## methylated amorphous SiO2 (a model of SiOCH), with 2.8 Si-CH3 and 1.4 OH per nm², carrying the product of O-H* + RuCp2 → O-Ru(C5H5)* + CpH, reaction Ru(C5H5)* + H2 → RuH* + CpH, 1.45 nm² surface unit cell, gas-phase pressure of 10 Pa
transition-state theory on ωB97M-V//r2SCAN+rVV10 results
remark: not checked against measurements; a lower path may exist; a spin crossing wasn't calculated; its electronic state is in doubt; one patch of a glass that a learned potential made; the product can fall back, so it assumes a further step that takes 1 s; the slab may have a lower form; with estimated vibrations
lg(r_net / s⁻¹) per site, competing pathways excluded, T = 150 °C: -13.6
lg(r_net / s⁻¹) per site, competing pathways excluded, T = 250 °C: -13.1
lg(r_net / s⁻¹) per site, competing pathways excluded, T = 350 °C: -12.8
lg(r_net / s⁻¹) per site, competing pathways excluded, T = 450 °C: -11.6

## TiN (100), bare, reaction SiMe(NMe2)3 → SiMe(NMe2)2* + NMe2* (SiMe(NMe2)3 = tris(dimethylamino)(methyl)silane), 1.16 nm² surface unit cell, gas-phase pressure of 10 Pa
transition-state theory on optB88-vdW//r2SCAN+rVV10 results
remark: r2SCAN+rVV10 missed its lab check on sticking probabilities; the product can fall back, so it assumes a further step that takes 1 s
lg(r_net / s⁻¹) per site, competing pathways excluded, T = 150 °C: -5.2
lg(r_net / s⁻¹) per site, competing pathways excluded, T = 250 °C: -7.8
lg(r_net / s⁻¹) per site, competing pathways excluded, T = 350 °C: -9.5
lg(r_net / s⁻¹) per site, competing pathways excluded, T = 450 °C: -10.7